Calculated properties

Formula	Symmetry	System	Theory	Result
TiO	P6₃/mmc	-	r2SCAN+U	calculated min. direct gap 0.43 eV
MoRe	P42/mmc	-	r²SCAN	logarithmically averaged phonon energy ħω_log 14.8 meV; clean-limit London penetration depth (r2SCAN) 56 nm; ξ_clean (r²SCAN) 13 nm; superconducting gap variation over the Fermi surface (r2SCAN) 26 %; r2SCAN-calculated λ × mean-squared phonon energy 408 meV²
NiPtO₄	P2/m	non-spin-polarized	r2SCAN+U	mean atomic volume 9.7 Å³/atom
Lu3Sc2Ge3	P63/mcm	-	GGA-PBEsol	shear elastic modulus 69 GPa; Young's modulus E 164 GPa
Sb₂TeSe₂	P3̄m1	-	G0W0@r2SCAN (with r2SCAN's spin-orbit coupling added)	calculated smallest direct gap from G0W0 with spin-orbit coupling 0.70 eV; calculated energy difference between the lowest direct and fundamental quasiparticle gaps (G₀W₀ including spin–orbit coupling) 0.00 eV
PtHg	P4/mmm	-	r2SCAN, intrinsic part, bands filled at 300 K	σ_SH (r2SCAN) 580 ħ/e S/cm
TaPtAl	F4̄3m	temperature: 300, mass of: Al, mass: 32.6	Boltzmann equation in r2SCAN, with Al's mass set to 32.6	wave-like tunneling fraction of the lattice thermal conductivity at 300 K from the Boltzmann transport equation in r2SCAN with the mass of one element altered 0.21 %; Γ_4ph/Γ_total of heat-carrying phonons at 300 K (r2SCAN, BTE, mass of one element changed) 3.8 %; mean free path Λ_50 at which the normalized cumulative κ_lat reaches 0.5 (r²SCAN BTE, one element's mass modified, T = 300 K) 196.8 nm; a-axis lattice thermal conductivity κ_lat at 300 K with mass substitution on one element (r2SCAN, phonon BTE) 45.37 W/m·K; κ_L along b at 300 K (r2SCAN, phonon BTE, modified mass for one element) 45.37 W/m·K; r²SCAN Boltzmann transport lattice thermal conductivity κ_lat along c at 300 K with an artificial mass for one element 45.37 W/m·K
V₂GaN MAX phase	-	-	r²SCAN	formation energy -0.76 eV per atom
BiRh₃S₆	P3̄1c	(0001) face	r2SCAN+rVV10	VBM depth below vacuum 4.29 eV
NaTh₂Si₆N₁₁	P4bm	-	r²SCAN	bulk modulus B 147 GPa
Tl₃AsSe₃	P2₁3	-	r2SCAN+rVV10	formation energy -0.37 eV per atom
Zr₂Co₂SnTe	R3m	(112̄0) face, non-spin-polarized	r2SCAN+rVV10	work function Φ 3.98 eV